Computed values

We ran HISS + one-dimensional multiphonon theory with HSE06 coupling on a Ga-site vacancy in gallium arsenide (GaAs) (total magnetic moment 1 μB for q = -2 and 0 μB for q = -3) (remark: such values missed their lab check badly, and real capture can be far faster) and found that its electron trapping cross-section at 300 K, direct multiphonon mechanism, trap charge -2 before capture is 1.2e-19 cm².